Calculated properties

1. (100) face of bare copper, ordered monolayer of the alkyne C14H26 (R-C≡CH → RCC* + ½ H2, R = dodecyl), 4.51 molecules/nm², 2 per cell: r2SCAN+rVV10 on rev-vdW-DF2 geometries (remark: this kind of calculation missed its lab check; such changes were mostly too negative) work function shift relative to the uncoated surface -1.79 eV